DFT results

## CdCaPH [#186], on the lattice of CaMgPH
MS0 results
calculated E_g^dir: 2.209 eV

## Na2O [#227]
r2SCAN results
calculated band-gap energy: 1.44 eV

## Pd6Mg2B [#225], +3% uniaxial strain along [110]
TPSS results
electronic density of states near the Fermi level (within about 0.2 eV): 0.338 states/eV per atom

## Li3BiO4 [I-42m]
PET-OMat-S (machine-learned potential) results
bulk modulus B_0: 54 GPa